First-principles data

Compound  Symmetry  Case  Functional  Remark  Result
tetragonal Ni₅InP  #123  -  r2SCAN  -  lattice parameter a 3.652 angstrom; c-axis lattice parameter 6.369 angstrom
ZrGe  Pnma  -  r2SCAN  -  lattice parameter a 7.103 angstrom; unit-cell parameter b 3.913 angstrom; c-axis lattice parameter 5.412 angstrom; D_calc 7.236 g cm⁻³; mean nearest-neighbor separation 2.698 angstrom; shortest interatomic distance d_min 2.649 angstrom
tetragonal Sr₄GeS₅  #79  -  r2SCAN  doubtful: the cell's symmetry or starting geometry may have kept it from a lower structure  lattice parameter a 9.417 angstrom; c-axis lattice parameter 6.007 angstrom
CsHg2InSe4  I222  -  HSE06  -  lattice parameter a 6.892 angstrom; unit-cell parameter b 8.685 angstrom; c-axis lattice parameter 9.620 angstrom; D_calc 5.564 g cm⁻³; mean nearest-neighbor separation 2.649 angstrom; shortest interatomic distance d_min 2.465 angstrom
orthorhombic La₃NbO₇  #63  substitutional Ca on the La site (4-fold site), Ca doping level: 16.7%  r2SCAN  -  lattice parameter a 11.12 angstrom; unit-cell parameter b 7.600 angstrom; c-axis lattice parameter 7.741 angstrom; average distance from the dopant site to its 4 nearest neighbors 2.410 angstrom; per-atom volume change ΔV/V0 -0.723 %
VZn7  Fm-3m  Mo substituting for V, 1 in 4  r2SCAN  -  lattice parameter a 7.654 angstrom; average distance from the dopant site to its 12 nearest neighbors 2.723 angstrom; per-atom volume change ΔV/V0 0.567 %
hexagonal MoAl₅  #182  substitutional Mn on the Mo site, Mn doping level: 12.5%  r2SCAN  -  lattice parameter a 4.859 angstrom; c-axis lattice parameter 8.806 angstrom; average distance from the dopant site to its 12 nearest neighbors 2.736 angstrom; per-atom volume change ΔV/V0 -0.854 %
CuCo2Te4  I41/amd  -  r2SCAN  -  lattice parameter a 7.573 angstrom; c-axis lattice parameter 10.69 angstrom
CuAl6  I4/mmm  Ag substituting for Cu, 1 in 5  r2SCAN  -  lattice parameter a 2.824 angstrom; c-axis lattice parameter 26.91 angstrom; average distance from the dopant site to its 12 nearest neighbors 2.736 angstrom; per-atom volume change ΔV/V0 1.366 %
wurtzite MgTe  -  substitutional vanadium on the Mg site, site fraction 1/18  r2SCAN  -  lattice parameter a 4.579 angstrom; c-axis lattice parameter 7.427 angstrom; average distance from the dopant site to its 4 nearest neighbors 2.761 angstrom; per-atom volume change ΔV/V0 -0.280 %
Al6C3N2  R-3m  Rh substituting for Al (next to 1 N), 1 in 24  r2SCAN  -  lattice parameter a 3.265 angstrom; c-axis lattice parameter 40.17 angstrom; mean shortest interatomic distance from the doping site 2.041 angstrom; per-atom volume change ΔV/V0 0.310 %
LiNbO3-type ZnSnO₃  #161  substitutional B on the Zn site, site fraction 1/8  r2SCAN  -  lattice parameter a 5.235 angstrom; c-axis lattice parameter 14.26 angstrom; average distance from the dopant site to its 3 nearest neighbors 1.410 angstrom; per-atom volume change ΔV/V0 0.359 %